When a surface Hf atom (bonded to 6 O, and to S of the adsorbate; 1.1 Å below the adsorbate-free surface's top heavy atom) beside intact adsorbed EtSH on bare monoclinic HfO2(-111) (coverage 0.76 per nm²) is calculated with PBEsol ΔSCF on r2SCAN+rVV10 geometries (remark: its lab check passed, but had no case like this; at best metastable, as a reacted form is lower; less sure for a transition metal in a compound), the core-level Hf 4f7/2 binding-energy shift (relative to the substrate's own line) is 0.14 eV.